Calculated properties

- bare (110) surface of RuAl, ordered monolayer of the thiol C4H10S (R-SH → RS* + ½ H2, R = butyl), 3.99 molecules per nm², 1 per cell: r2SCAN+rVV10 on rev-vdW-DF2 geometries (remark: this kind of calculation missed its lab check; r2SCAN+rVV10's magnetism here may be an artefact; such changes were mostly too negative) overlayer-induced change in work function ΔW -1.25 eV
- reaction TiCpCl3* → TiCpCl2* + Cl* on Al-terminated Al3Ti(110) precovered with 5.0 C2H5 per nm², 1.4 nm² cell: RPBE//rev-vdW-DF2 (remark: the program warned about an electronic state; the layer rearranges into a higher form than its reference, and a lower one may exist; it binds differently on the clean surface) transition-state destabilization relative to the clean surface, both energies referenced to the gas (positive = less stable) 1.09 eV
- Al(C2H5)3* ⟶ Al(C2H5)2* + C2H5* on Al/Sc-terminated Al3Sc(111) with an acetylacetonate areal density of 2.5 per nm², 2.03 nm² cell, acac: acetylacetonate: harmonic transition-state theory on RPBE//rev-vdW-DF2 (remark: the layer rearranges into a higher form than its reference, and a lower one may exist; may be too fast, as any rise to the separated fragments isn't counted; the reactant is unbound in this method, so this means little) lg(k_fwd/s⁻¹) at 200 °C 1.7, lg(k_fwd/s⁻¹) at 300 °C 3.6, lg(k_fwd/s⁻¹) at 400 °C 4.9
- hexagonal lanthana in P-3m1, #164, V_O-Hf_La associate, charge -3, spin 1, on the O site with 4 La at a mean 2.39 Å, about Cs symmetry, nucleus: La with 6 O at 2.40 to 3.03 Å, 3.69 Å from the atom with the most spin, mean of 2 alike: DD-PBE0 on HSE06 geometries (remark: hardly checked against measurements for such a metal; the ground state is unsure; the orbital term is left out, and may be large; the isotropic part lacks core polarization) ¹³⁹La isotropic hyperfine coupling constant 96.8 MHz, anisotropic ¹³⁹La hyperfine coupling constant b (A∥ = a + 2b) 9.43 MHz
- h-BN in P63/mmc, Mg on B's site next to O on N's site, at the measured lattice, charge -1, spin 1/2, about Cs symmetry, nucleus: N with 2 B at 1.38 to 1.39 Å and 1 Mg at 1.92 Å, 3.93 Å from the atom with the most spin, mean of 2 alike: r2SCAN on HSE06 geometries C_Q(¹⁴N) -3.05 MHz, atomic spin population (Voronoi partitioning) 0.002 electrons
- bare Ir(111), ordered monolayer of the carboxylic acid C13H26O2 (R-COOH → RCOO* + ½ H2, R = dodecyl), 5.24 molecules per nm², 1 per cell: BEEF-vdW on rev-vdW-DF2 geometries (remark: not checked against measurements; a thicker slab probably binds a little more strongly) energy of reaction per attached molecule starting from the unfunctionalised substrate and the gas (negative if downhill) -1.31 eV
- (100)-oriented Si0.5Ge0.5 with a 2×1 surface whose dimer atoms each carry one H, etch step (*Ge)GeH3 → *GeH + GeH2(g) (GeH2 leaving; once the site has reacted with 2 H2), 1.22 nm² cell: r2SCAN+rVV10 (remark: one random arrangement of the alloy; the saddle covers only part of the step) ZPE correction to E_a -0.08 eV
- aqueous half-reaction [TiCl(OH)3(H2O)2] + H⁺ + e⁻ ⇌ [TiCl(OH)2(H2O)3]: r2SCAN-D4/SMD//B3LYP-D4 with 12 explicit outer waters (remark: the method's mean absolute error on like measurements is 0.30 V) standard half-cell reduction potential versus SHE -0.58 V
- Zn-substituted SiGe (F-43m, 1.56% Zn occupancy on the Ge site, 3.7×10²⁰ cm⁻³), ordered alloy, periodic array of neutral dopants, at the undoped r2SCAN lattice, no spin-orbit coupling: DFT-r2SCAN (remark: not checked against measurements) CBM-referenced L-valley energy of the dopant-free host 0.421 eV, doping-induced change in the conduction valley offset E_L − E_c -0.005 eV
- rutile germania, Si_Ge-Ga_Ge associate, charge 0, spin 1/2, about Cs symmetry, nucleus: Ge with 6 O at 1.83 to 2.05 Å, 2.05 Å from the atom with the most spin: PBEsol on HSE06 geometries germanium-73 quadrupole coupling constant (QCC) -16.1 MHz, atomic spin population (Voronoi partitioning) -0.004 electrons
- reaction Rh(CH2CHCHCH2)(Cp)* + H* → Rh(CH2CHCHCH2)* + CpH* on Rh(100): harmonic transition-state theory on rev-vdW-DF2 (remark: this method missed its lab check on barriers; the saddle is only one stage's, and another may be higher; DFT didn't follow the whole path) log10 of the site-normalized backward rate constant in s⁻¹ at unit coverages, 300 °C 5.4
- F adatom on single-layer 1T-HfSe2: transition-state theory on r2SCAN+rVV10 (remark: this method missed its lab check on barriers; may depend on the cell and k-mesh) adatom hop rate per path along the easy diffusion direction at 25 °C 0.030 s⁻¹, adatom hop rate per path along the easy diffusion direction at 100 °C 21 s⁻¹, adatom hop rate per path along the easy diffusion direction at 250 °C 37000 s⁻¹, adatom hop rate per path along the easy diffusion direction at 400 °C 2.4e+06 s⁻¹